DFT results

- spinel MgO4V2 (Fd-3m, No. 227), +3% biaxial strain in the (001) plane, other dimensions held: r²SCAN (remark: not the ground state; doubtful: the result may have an error that comes from the set-up or the analysis) wavenumber of the lowest-lying optical phonon at the Brillouin zone centre (negative if imaginary) -1459 cm-1
- IrSnTe (P2_1/c, No. 14), -4.5% biaxial strain in the (001) plane: PET-OMat-S (machine-learned potential) wavenumber of the lowest-lying optical phonon at the Brillouin zone centre (negative if imaginary) 65.19 cm-1